hcp Ru(0001) / 4 atomic planes of bcc Ta(110) / fcc Rh(111) junction, written from the bottom layer up, lattice-matched with 11:9:11 surface cells, strains up to 0.3%, close-packed rows misoriented by 5° at the lower interface and 5° at the upper / DFT-r2SCAN (remark: this method missed its lab check; an idealized interface; it has moments that may be an artifact) / work of adhesion (between the lower Ru and the Ta) 5.36 J/m² / W_ad of the Ta/upper Rh interface 5.61 J/m2
the hcp Ru(0001) / bcc Mo(110) junction, listed from the bottom up, matched at 12:11 surface cells, strained by up to 2%, each crystal's close-packed rows turned from the last one's by 14° / DFT-r2SCAN (remark: this method missed its lab check; an idealized interface) / work of adhesion of Mo on Ru 4.97 J/m2
coincidence interface of Cu(111) with Ta-terminated trigonal Ta2N(0001), 13:9 heterointerface supercell, azimuthal angle 13.9°, misfit strain of -1.2% and -1.2% accommodated in Ta2N / RPBE (remark: the same calculation in r2SCAN missed its lab check; an idealized interface) / interfacial adhesion energy 3.21 J/m2
the B20 CoSi(001) / 7 atomic planes of Ta-terminated rock-salt TaN(111) / B20 CoSi(001) junction, listed from the bottom up, matched at 5:12:5 surface cells, strained by up to 2.7%, each crystal's close-packed rows turned from the last one's by 7° then 7° / RPBE (remark: the same calculation in r2SCAN missed its lab check; an idealized interface) / W_adh of the upper CoSi on TaN 3.73 J/m2
fcc Cu(111)/hcp Ru(0001) interface, energetically preferred of 3 small samples, layers given bottom to top with 13 and 12 surface cells, strained no more than 1.4%, upper close-packed rows at 16° to the lower, approx. 50% of atoms randomly exchanged between the two atomic layers at the interface / RPBE (remark: the same calculation in r2SCAN missed its lab check; the mixing is imposed, and needn't be stable) / work of adhesion W_ad of the Cu (lower)/Ru (upper) interface, including the energy of unmixing 1.78 J/m2
hcp Ru(0001) / 1 atomic plane of hcp Ti(0001) / hcp Ru(0001) junction, written from the bottom layer up, lattice-matched with 16:13:16 surface cells, strains up to 1.5%, close-packed rows misoriented by 14° at the lower interface and 14° at the upper / DFT-r2SCAN (remark: this method missed its lab check; an idealized interface) / W_ad of the Ti/upper Ru interface 5.13 J/m2
15 atomic layers of Ta-terminated rocksalt TaN(111) between CsCl-type NiAl(110) leads, written from the bottom layer up, lattice-matched with 8:11:8 surface cells, strains up to 2.4%, close-packed rows misoriented by 8° at the lower interface and 8° at the upper / DFT-PBEsol (remark: the same calculation in r2SCAN missed its lab check; an idealized interface; a layer is distorted or partly rebuilt; a lower structure may exist) / W_adh of the upper NiAl on TaN 4.20 J/m2
hcp Ru(0001) / 11 atomic planes of Ta-terminated WC-type TaN(0001) / hcp Ru(0001) junction, written from the bottom layer up, lattice-matched with 16:13:16 surface cells, strains up to 1.4%, close-packed rows misoriented by 14° at the lower interface and 14° at the upper / DFT-PBEsol (remark: the same calculation in r2SCAN missed its lab check; an idealized interface) / interface work of adhesion, TaN/top Ru 5.76 J/m2